DFT-r2SCAN run on tetragonal KCdBi [P4/nmm] finished: incompressibility = 22 GPa
HSE06+D3(BJ) run on monoclinic BiSbSe2Cl2 [Pm] finished: incompressibility = 24 GPa